Relaxed structures from a DFT study of B on Si's site at the perfect screw dislocation in SiC (F-43m)

They can include metastable forms and reference structures, such as a clean host or a free molecule. Learned potentials proposed many of the starting structures, and made any amorphous part.

The defect in the dipole's cell (BC288Si287, charge +1), relaxed in r2SCAN:
576
Lattice="16.3671 -15.1168 1.5399 15.8743 15.1168 -1.5401 0 0 12.3218" pbc="T T T"
Si 23.156 7.863 -0.759
C 10.639 7.191 -0.563
C 21.363 7.262 -0.609
Si 10.641 5.306 -0.514
Si 12.42 7.832 -0.46
Si 19.551 10.423 -0.467
C 14.233 4.71 -0.38
C 19.577 4.762 -0.447
Si 16.006 5.361 -0.378
C 15.998 7.247 -0.412
Si 17.776 7.895 -0.445
C 12.417 9.717 -0.431
C 17.769 9.781 -0.402
Si 14.191 10.367 -0.364
Si 14.259 2.824 -0.269
C 14.172 12.253 -0.252
Si 15.935 12.911 -0.223
Si 17.865 0.342 -0.028
Si 31.34 0.307 0.017
C 15.877 14.797 -0.028
C 10.927 -0.393 0.053
Si 4.422 0.367 0.068
C 19.786 -2.794 0.321
Si 10.88 -2.282 0.298
C 4.373 2.248 0.298
Si 27.683 2.784 0.318
Si 21.565 -2.12 0.381
C 25.902 2.124 0.413
C 9.13 -2.994 0.522
Si 6.147 2.867 0.506
Si 9.097 -4.822 0.597
C 6.142 4.755 0.586
C 23.401 -5.345 0.676
Si 24.062 5.338 0.678
C 24.066 7.225 0.727
C 7.286 -5.37 0.833
Si 7.937 5.338 0.82
C 7.942 7.229 0.778
Si 25.188 -4.745 0.916
Si 22.264 2.875 0.94
C 22.266 4.753 0.887
Si 9.736 7.827 0.934
C 25.172 -2.826 0.993
Si 20.463 7.905 0.973
C 20.462 9.794 1.025
Si 5.423 -2.138 1.141
C 8.273 -0.464 1.123
C 9.805 2.144 1.079
C 11.551 4.686 1.071
Si 13.328 5.329 1.136
Si 18.678 5.391 1.102
C 13.32 7.216 1.098
C 18.678 7.274 1.076
Si 15.098 7.863 1.131
Si 11.517 10.344 1.096
C 3.65 -2.801 1.197
Si 26.957 -2.249 1.216
C 20.488 2.255 1.204
Si 11.574 2.796 1.182
C 16.906 4.74 1.171
C 15.088 9.749 1.168
Si 16.864 10.399 1.166
C 15.162 2.196 1.31
Si 16.922 2.855 1.282
C 16.835 12.285 1.282
Si 20.52 0.372 1.44
C 26.858 -0.371 1.46
C 18.778 -0.287 1.544
Si 1.751 0.339 1.548
Si 9.95 0.266 1.466
Si 15.228 0.311 1.521
Si 28.658 0.282 1.543
C 5.318 -0.258 1.576
C 13.479 -0.35 1.566
C 15.408 -12.922 1.745
Si 17.176 -12.266 1.77
C 17.091 -2.83 1.775
Si 13.522 -2.236 1.753
Si 18.857 -2.173 1.791
C 28.602 2.164 1.802
Si 3.475 2.875 1.841
C 17.154 -10.379 1.877
Si 13.575 -9.793 1.912
Si 18.93 -9.734 1.942
Si 15.347 -7.256 1.919
C 15.339 -5.368 1.885
Si 17.114 -4.718 1.886
C 11.758 -2.889 1.855
C 11.792 -10.442 1.975
C 13.567 -7.905 1.952
C 18.926 -7.844 1.97
C 20.709 -5.315 2.023
Si 11.766 -4.773 1.958
Si 8.184 -2.251 2.009
Si 9.985 -7.289 2.115
Si 20.709 -7.208 2.068
C 9.987 -5.41 2.118
C 22.516 -2.791 2.061
Si 6.999 0.443 2.107
C 7.053 2.308 2.099
Si 24.984 2.808 2.067
C 24.983 4.697 2.148
Si 22.499 -4.695 2.153
Si 23.161 0.427 2.329
Si 23.159 7.879 2.32
Si 6.38 -4.698 2.437
C 23.183 2.296 2.439
C 8.857 4.698 2.434
C 26.105 -5.409 2.474
C 6.388 -2.797 2.535
Si 8.859 2.804 2.498
Si 21.363 5.393 2.467
C 10.635 7.208 2.52
C 21.366 7.273 2.473
Si 24.31 -2.256 2.57
C 19.581 4.768 2.63
Si 10.643 5.317 2.567
Si 12.418 7.839 2.621
Si 17.776 7.892 2.636
Si 19.55 10.418 2.614
C 27.874 -2.886 2.742
Si 19.584 2.89 2.729
C 14.23 4.706 2.701
Si 16.004 5.358 2.703
C 15.998 7.244 2.669
C 12.409 9.726 2.651
C 17.768 9.777 2.679
Si 14.187 10.371 2.718
Si 2.728 -2.176 2.805
Si 29.639 -2.235 2.844
C 12.481 2.162 2.786
C 17.829 2.231 2.841
Si 14.252 2.818 2.813
C 14.16 12.259 2.831
Si 15.928 12.913 2.861
C 29.59 -0.348 3.036
C 21.483 -0.245 3.032
Si 17.887 0.348 3.044
C 10.736 -0.375 3.138
C 2.629 -0.294 3.056
C 16.144 -0.318 3.091
Si 12.537 0.281 3.053
Si 26.088 0.271 3.115
Si 31.345 0.309 3.08
Si 4.365 0.358 3.141
C 15.863 14.799 3.058
C 18.075 -12.891 3.289
Si 14.504 -12.299 3.317
C 14.428 -2.862 3.309
Si 16.191 -2.205 3.28
C 14.478 -10.411 3.428
Si 16.256 -9.76 3.426
Si 14.444 -4.749 3.417
C 19.779 -2.796 3.398
Si 10.838 -2.251 3.379
C 24.418 -0.463 3.401
C 4.371 2.25 3.38
Si 27.706 2.802 3.402
C 19.827 -10.357 3.49
C 16.247 -7.872 3.461
Si 12.673 -7.282 3.51
Si 18.026 -7.226 3.493
C 12.67 -5.398 3.483
C 18.02 -5.335 3.453
Si 19.8 -4.693 3.516
Si 21.55 -2.141 3.452
C 25.931 2.15 3.494
Si 10.897 -9.803 3.559
Si 21.607 -9.727 3.631
C 10.892 -7.923 3.61
C 21.607 -7.844 3.642
C 9.049 -2.82 3.599
Si 6.136 2.923 3.597
Si 9.068 -4.743 3.675
C 6.138 4.784 3.674
Si 24.066 5.349 3.749
Si 23.399 -7.248 3.802
C 23.405 -5.361 3.756
C 24.066 7.232 3.804
C 7.282 -5.348 3.915
Si 7.94 5.346 3.903
C 7.942 7.235 3.861
Si 25.215 -4.821 3.993
Si 22.26 2.906 3.988
C 22.266 4.77 3.972
Si 9.735 7.83 4.033
C 25.248 -2.99 4.068
Si 20.461 7.901 4.055
C 20.456 9.785 4.109
Si 5.425 -2.16 4.22
C 9.786 2.118 4.181
C 11.545 4.677 4.152
Si 13.326 5.325 4.216
Si 18.68 5.388 4.181
C 13.318 7.214 4.176
C 18.678 7.269 4.158
Si 15.097 7.863 4.21
C 15.088 9.75 4.247
Si 11.514 10.341 4.19
Si 16.865 10.4 4.246
C 3.65 -2.812 4.276
Si 26.998 -2.283 4.297
C 20.494 2.272 4.274
Si 11.564 2.782 4.27
C 16.907 4.739 4.251
C 15.165 2.196 4.387
Si 16.925 2.854 4.359
C 16.838 12.287 4.36
C 27.039 -0.389 4.547
Si 20.531 0.409 4.479
C 13.481 -0.352 4.612
C 5.26 -0.293 4.633
C 18.809 -0.285 4.636
Si 1.748 0.339 4.64
Si 15.23 0.31 4.582
Si 28.741 0.28 4.63
Si 6.98 0.416 4.624
Si 9.903 0.242 4.724
C 15.41 -12.921 4.822
Si 17.178 -12.267 4.849
Si 13.52 -2.237 4.821
C 11.756 -2.893 4.911
C 17.1 -2.825 4.861
Si 18.869 -2.176 4.879
C 28.62 2.165 4.881
Si 3.474 2.874 4.925
C 17.155 -10.38 4.957
Si 13.582 -9.786 4.994
Si 18.931 -9.736 5.022
C 13.572 -7.9 5.035
C 18.924 -7.848 5.05
Si 15.351 -7.253 5.001
C 15.343 -5.365 4.968
Si 11.766 -4.775 5.025
Si 17.118 -4.716 4.969
C 11.802 -10.429 5.057
Si 20.706 -7.216 5.148
C 20.701 -5.326 5.101
C 22.489 -2.82 5.125
C 24.393 -0.48 5.093
Si 24.991 2.811 5.123
Si 9.987 -7.285 5.176
C 9.986 -5.407 5.167
Si 22.487 -4.716 5.226
C 7.042 2.24 5.157
C 24.973 4.694 5.222
Si 8.177 -2.302 5.266
Si 23.157 7.868 5.403
Si 6.37 -4.712 5.527
Si 24.291 -2.312 5.478
C 23.159 2.27 5.495
C 8.848 4.691 5.513
C 26.1 -5.403 5.587
C 6.369 -2.825 5.638
C 8.266 -0.472 5.609
Si 22.988 0.481 5.613
Si 8.838 2.797 5.577
Si 10.64 5.307 5.648
Si 21.361 5.39 5.551
C 10.638 7.193 5.6
C 21.364 7.266 5.558
C 19.581 4.763 5.713
C 15.999 7.246 5.75
Si 12.42 7.833 5.702
Si 17.778 7.893 5.716
C 12.415 9.719 5.732
Si 19.552 10.422 5.695
C 27.864 -2.891 5.849
Si 19.582 2.888 5.816
C 14.235 4.71 5.781
Si 16.007 5.36 5.783
C 17.77 9.78 5.76
Si 14.19 10.367 5.798
Si 2.733 -2.171 5.885
Si 29.632 -2.238 5.94
C 12.5 2.165 5.867
C 17.828 2.228 5.92
Si 14.261 2.824 5.892
C 14.168 12.253 5.911
Si 15.933 12.911 5.94
Si 26.033 0.256 6.031
C 2.658 -0.287 6.141
Si 12.622 0.28 6.129
Si 17.883 0.346 6.132
C 15.874 14.796 6.136
C 10.928 -0.392 6.213
C 29.584 -0.352 6.152
C 16.13 -0.317 6.166
C 21.474 -0.275 6.216
Si 31.339 0.307 6.181
Si 4.422 0.367 6.23
C 18.073 -12.891 6.371
Si 14.513 -12.293 6.399
C 14.419 -2.858 6.388
Si 16.185 -2.204 6.36
C 14.483 -10.408 6.508
Si 16.259 -9.759 6.507
C 16.249 -7.872 6.542
C 18.021 -5.336 6.535
Si 14.439 -4.746 6.497
C 19.791 -2.799 6.487
Si 10.88 -2.28 6.459
C 25.897 2.121 6.547
C 4.373 2.248 6.46
Si 27.695 2.786 6.472
C 19.827 -10.356 6.572
Si 10.894 -9.799 6.636
Si 12.669 -7.278 6.59
Si 18.027 -7.227 6.574
C 12.662 -5.392 6.564
Si 19.801 -4.697 6.6
Si 21.574 -2.178 6.567
Si 21.606 -9.72 6.722
C 10.883 -7.912 6.689
C 21.607 -7.836 6.727
C 9.131 -2.992 6.684
Si 6.146 2.868 6.667
C 6.142 4.755 6.747
C 23.397 -5.341 6.84
Si 9.098 -4.819 6.759
Si 24.068 5.336 6.836
Si 23.401 -7.239 6.886
C 7.941 7.231 6.939
C 24.066 7.22 6.888
C 7.287 -5.367 6.996
Si 7.936 5.34 6.981
Si 25.181 -4.741 7.078
Si 22.233 2.89 7.109
C 22.268 4.749 7.053
Si 9.734 7.833 7.095
Si 20.465 7.901 7.137
C 25.152 -2.804 7.157
C 9.805 2.144 7.239
C 11.551 4.686 7.232
C 18.679 7.27 7.239
C 20.462 9.791 7.189
Si 5.423 -2.139 7.303
C 8.273 -0.463 7.284
Si 11.575 2.796 7.343
C 16.908 4.738 7.332
Si 13.329 5.329 7.296
Si 18.681 5.387 7.264
C 13.32 7.216 7.258
Si 15.098 7.863 7.291
C 15.088 9.749 7.328
Si 11.514 10.348 7.258
Si 16.864 10.398 7.327
C 3.651 -2.803 7.359
Si 26.948 -2.248 7.382
C 20.482 2.257 7.366
Si 16.925 2.853 7.442
C 16.835 12.284 7.442
C 15.165 2.195 7.47
C 26.828 -0.371 7.631
Si 9.95 0.266 7.626
C 5.318 -0.259 7.737
C 13.481 -0.35 7.724
C 18.786 -0.288 7.715
Si 1.749 0.339 7.711
Si 15.232 0.31 7.68
Si 28.647 0.282 7.712
Si 20.508 0.394 7.652
C 15.408 -12.922 7.907
Si 17.176 -12.267 7.932
C 17.094 -2.83 7.937
Si 13.523 -2.236 7.913
C 17.154 -10.379 8.039
C 15.339 -5.368 8.046
Si 17.114 -4.719 8.049
C 11.759 -2.889 8.015
Si 18.859 -2.177 7.96
C 28.594 2.162 7.964
Si 3.474 2.874 8.003
C 11.792 -10.442 8.132
Si 13.578 -9.792 8.072
Si 18.93 -9.735 8.103
C 13.567 -7.905 8.113
C 18.925 -7.846 8.132
Si 15.348 -7.256 8.081
Si 11.767 -4.774 8.118
Si 20.708 -7.21 8.232
C 20.705 -5.317 8.188
C 22.496 -2.788 8.24
Si 8.183 -2.252 8.17
Si 25.004 2.78 8.223
Si 9.986 -7.29 8.275
C 9.987 -5.412 8.279
Si 22.495 -4.703 8.323
Si 6.999 0.443 8.268
C 7.053 2.308 8.26
C 24.976 4.67 8.304
Si 23.159 7.87 8.483
C 26.099 -5.397 8.637
Si 6.379 -4.7 8.6
C 23.184 2.222 8.554
C 8.857 4.698 8.594
Si 21.363 5.375 8.639
C 21.368 7.258 8.64
C 6.387 -2.798 8.697
Si 8.859 2.804 8.659
Si 10.643 5.317 8.727
C 10.635 7.209 8.679
Si 24.283 -2.254 8.758
C 19.581 4.761 8.796
C 15.998 7.243 8.83
Si 12.418 7.839 8.78
Si 17.775 7.891 8.797
C 12.41 9.727 8.81
C 17.768 9.776 8.839
Si 19.55 10.417 8.775
C 27.865 -2.882 8.907
C 12.481 2.16 8.946
Si 19.58 2.885 8.912
C 14.23 4.704 8.861
Si 16.004 5.357 8.863
Si 14.187 10.371 8.877
Si 2.728 -2.177 8.966
Si 29.633 -2.234 9.008
C 17.827 2.227 9.003
Si 14.253 2.816 8.973
C 14.161 12.258 8.99
Si 15.929 12.913 9.02
C 2.629 -0.294 9.217
C 16.139 -0.32 9.249
C 29.577 -0.349 9.203
Si 12.537 0.279 9.212
Si 17.884 0.342 9.22
Si 31.337 0.308 9.244
Si 23.01 0.531 9.15
C 15.863 14.798 9.217
C 10.735 -0.377 9.298
C 21.401 -0.258 9.258
Si 26.053 0.267 9.318
Si 4.365 0.358 9.302
Si 16.187 -2.207 9.442
C 18.074 -12.892 9.451
Si 14.5 -12.3 9.479
C 14.425 -2.865 9.469
Si 10.837 -2.253 9.539
C 4.371 2.249 9.541
C 14.475 -10.413 9.589
Si 16.254 -9.762 9.588
C 16.245 -7.874 9.622
C 12.667 -5.403 9.644
C 18.016 -5.338 9.616
Si 14.441 -4.751 9.578
C 19.769 -2.8 9.569
Si 27.695 2.794 9.57
C 19.827 -10.358 9.651
Si 10.895 -9.814 9.72
Si 12.67 -7.287 9.671
Si 18.024 -7.228 9.655
Si 19.794 -4.697 9.683
Si 21.538 -2.164 9.661
C 24.375 -0.466 9.666
C 25.918 2.137 9.664
Si 21.607 -9.728 9.793
C 10.888 -7.933 9.77
C 21.607 -7.844 9.804
Si 9.067 -4.747 9.836
C 9.048 -2.824 9.76
Si 6.136 2.922 9.758
C 6.138 4.783 9.835
C 23.403 -5.36 9.921
Si 24.067 5.324 9.919
Si 23.399 -7.248 9.965
C 7.943 7.233 10.022
C 24.064 7.213 9.964
C 7.282 -5.355 10.076
C 22.274 4.723 10.14
Si 7.94 5.345 10.064
Si 25.211 -4.808 10.161
C 25.234 -2.968 10.246
Si 9.735 7.831 10.192
Si 20.46 7.898 10.216
C 9.786 2.117 10.342
Si 22.232 2.853 10.283
C 11.545 4.676 10.311
Si 18.678 5.387 10.346
C 13.318 7.213 10.336
C 18.676 7.268 10.318
C 20.455 9.783 10.269
Si 11.516 10.342 10.349
C 3.65 -2.813 10.437
Si 5.425 -2.161 10.381
Si 11.565 2.781 10.429
C 16.906 4.738 10.412
Si 13.326 5.324 10.376
Si 15.097 7.862 10.37
C 15.089 9.749 10.406
Si 16.865 10.4 10.406
Si 26.99 -2.275 10.468
C 15.162 2.194 10.547
C 20.469 2.248 10.457
Si 16.923 2.853 10.523
C 16.839 12.287 10.52
C 27.01 -0.391 10.733
Si 15.225 0.307 10.742
C 13.477 -0.354 10.772
C 5.26 -0.294 10.794
C 18.779 -0.288 10.804
Si 1.748 0.339 10.8
Si 28.717 0.277 10.801
Si 6.98 0.416 10.785
Si 20.525 0.371 10.777
Si 9.904 0.24 10.884
C 15.405 -12.923 10.984
Si 17.174 -12.268 11.01
C 17.088 -2.83 11.022
Si 13.517 -2.24 10.981
Si 18.853 -2.173 11.048
C 28.612 2.162 11.047
C 17.153 -10.381 11.118
C 15.338 -5.369 11.129
Si 17.113 -4.719 11.131
C 11.753 -2.897 11.072
Si 3.473 2.874 11.086
C 11.794 -10.438 11.22
Si 13.577 -9.791 11.156
Si 18.929 -9.737 11.183
C 13.567 -7.904 11.196
C 18.923 -7.849 11.211
Si 15.347 -7.256 11.163
Si 11.763 -4.78 11.187
Si 9.983 -7.295 11.338
Si 20.705 -7.217 11.31
C 9.983 -5.415 11.328
C 20.7 -5.328 11.264
C 22.482 -2.826 11.287
C 7.043 2.239 11.318
Si 24.941 2.765 11.332
Si 22.486 -4.714 11.393
Si 8.177 -2.303 11.427
C 24.961 4.669 11.393
C 24.284 -0.419 11.485
C 26.102 -5.404 11.745
Si 6.369 -4.714 11.687
Si 24.274 -2.272 11.672
C 23.15 2.097 11.721
Si 8.839 2.796 11.737
C 8.849 4.69 11.673
Si 21.358 5.384 11.72
C 6.369 -2.826 11.798
C 8.266 -0.473 11.769
C 27.871 -2.893 12.007
Si 2.733 -2.171 12.044
C 12.499 2.164 12.028
Si 19.577 2.884 11.994
Si 29.635 -2.238 12.098
C 17.819 2.228 12.085
Si 25.969 0.253 12.229
B 23.052 0.412 12.215
C 29.589 -0.353 12.308
C 2.659 -0.287 12.301
C 16.115 -0.319 12.329
C 21.503 -0.239 12.303
Si 12.621 0.28 12.29
C 18.072 -12.891 12.531
C 14.412 -2.861 12.55
Si 16.177 -2.206 12.521
Si 14.506 -12.296 12.562
C 14.48 -10.41 12.67
C 19.827 -10.356 12.733
Si 16.256 -9.76 12.668
C 16.247 -7.873 12.702
Si 18.027 -7.226 12.734
C 12.658 -5.397 12.725
C 18.021 -5.335 12.696
Si 14.435 -4.749 12.659
Si 10.883 -9.814 12.804
Si 12.665 -7.284 12.752
Si 19.802 -4.689 12.76
Si 21.606 -9.72 12.883
C 10.878 -7.921 12.852
C 21.608 -7.837 12.888
Si 23.402 -7.24 13.047
